Simulation summary

HSE06 ΔSCF run on nitrided SiO2 on the (0001) and (000-1) faces of 4H-SiC, Si atom (bonded to 1 H at 1.71 Å and 3 C at 1.83 to 1.85 Å; bonded to the added H; 0.9 Å into the 4H-SiC from the interface at the Si face (0001) of 4H-SiC) at an O vacancy with added H (charge +1; 0.8 Å into the amorphous SiO2 from the interface at the Si face (0001) of 4H-SiC) in a stack (remark: atoms' shifts narrowly missed their lab check; one small model of the interface; a lower structure may be missing; the frozen core made Si's shifts 12% too large in test molecules) finished: core-level Si 2p binding-energy shift (relative to the mean line inside the 4H-SiC without the defect) = 1.26 eV